First-principles data

When Cl on the O site in CaP4O11 in Cmce (Wyckoff position 8f (0, 0.13, 0.4)) is calculated with HSE, the ε(+/-) − Ev is 4.17 eV and the Ec − ε(+/-) is 3.24 eV.
When S on O's site next to interstitial O in α-quartz SiO2 in P3221 is calculated with r²SCAN (remark: S_O–O_i(+2) has rearranged away from the named sites; the host may rearrange around S_O–O_i(+2)), the pair binding energy (positive means attraction) for (S_O–O_i)^{••} from S_O^{•} + O_i^{•} is 3.16 eV.